formula & symmetry & case & lab value & functional & remark & theoretical E_gap [eV] \\
\hline
ScB3N4 & P-6m2 & on the lattice of AlB3N4 & - & vdW-DF & - & 0.0 \\
hexagonal B3N2P & P-6m2 & - & - & HSEsol & - & 0.3 \\
HfZrS2Se2 & Cm & +2.25% uniaxial strain along [001] & - & hybrid DFT (HSE06) & - & 1.2 \\
FeS & P63/mmc & at 2 GPa & FeS (P-62c): band gap 0.1 eV (p-type) & DFT (PBE) & doubtful & 0.0 \\
monoclinic Cd5Se2Te3 & Cm & - & CdSe0.4Te0.6 (alloy): band gap 1.32 eV (minimum of gap versus composition) & HSE06@PBE & - & 1.1 \\
zincite (ZnO) & - & - & band gap 3.37 eV (wurtzite, bulk) & LDA (VWN) & - & 0.7 \\
Li4AgCuSb2 & R3m & - & - & hybrid DFT (HSE06) & - & 0.9 \\
cubic perovskite KMnF3 & Pm-3m & - & - & PBE+U & - & 4.2 \\
monoclinic GaAlAs2 & P2/m & on the lattice of GaAlP2 & - & DFT (PBEsol) & - & 0.0 \\
Si2P2O & Cmc21 & +2% biaxial strain in the (001) plane & - & TPSS & - & 1.8 \\
rhombohedral Os4GeSi3 & R3 & +1.5% biaxial strain in the (11-20) plane & - & DFT (PBE) & - & 0.4 \\
L12-ordered CuAu3 & - & on the lattice of LiAu3 & unstrained CuAu3 (ordered L1_2, Pm-3m): band gap 0 eV (metallic, no gap) & LDA+SOC & - & 0.0 \\